Computed values

compound; space group; case; theory; remark; result
SrAg2Te2; C2/c; (110) surface, 9.7 Å film; hybrid DFT (HSE06); -; ionization potential 5.0 eV
Ca2Ag3AlSn4 intermetallic; C222; germanium replacing tin (site 3 of 3), 1-in-12 replacement; DFT-PBEsol; -; substitution energy -0.1 eV
CoV intermetallic; P6_3/mmc; -; CHGNet 0.3.0 (machine-learned potential); -; mean atomic volume 12 Å3/atom
hafnium niobium palladium silicide Hf2NbPd15Si3; Cmmm; -; hybrid DFT (HSE06); doubtful: it includes the strain energy of another functional's geometry; E_f -0.9 eV per atom
barium palladium copper phosphide Ba2PdCuP2; P-6m2; -; DFT (LDA); -; average DOS within approximately ±0.2 eV of the Fermi level 0.308 states/eV per atom
SrAuBi2 intermetallic; -; (100) thin film, ≈7-Å-thick layer with the outermost Sr substituted by Ba, indices in the ordered crystal's lattice basis; DFT (LDA); doubtful; average DOS within approximately ±0.2 eV of the Fermi level 0.600 states/eV per atom
magnesium ruthenium phosphide Mg2Ru2P; C2/m; neutral interstitial oxygen, 30 atoms per supercell; DFT (r2SCAN); -; maximum atomic displacement in the host lattice 0.203 Å
lithium thallium titanium chloride LiTl2TiCl6; P-3m1; -; hybrid DFT (HSE06); -; max. atomic spin moment ms 0.861 μB